When monoclinic SnGe3O8 (space group #12) ((001) in-plane biaxial strain of -0.5%) is calculated with rigid-ion Morse (force field), the atomic volume is 9.9 Å3/atom.